DFT results

## O-terminated TiN(111) (1 ML of O on the sites of the next N layer, with H on one third of the O atoms), surface Ti atom (bonded to 3 O, and to O of the adsorbate; 0.6 Å above the adsorbate-free surface's top heavy atom) beside adsorbed atomic O, θ = 1.08 nm⁻²
RPBE ΔSCF on r2SCAN+rVV10 geometries results
remark: its lab check passed, but had no case like this; an idealized termination; a bond of the surface opens
ΔBE(Ti 2p3/2) vs. the substrate peak: 1.23 eV

## pristine C54 TiSi₂(001), surface Ti atom (bonded to 8 Si, and to O of the adsorbate; 0.2 Å above the adsorbate-free surface's top heavy atom) beside intact adsorbed OH, θ = 0.64 nm⁻²
PBEsol ΔSCF on r2SCAN+rVV10 geometries results
remark: its lab check passed, but had no case like this; the thin slab distorts; the surface is metastable, as it has a lower form
ΔBE(Ti 2p3/2) vs. the substrate peak: 1.04 eV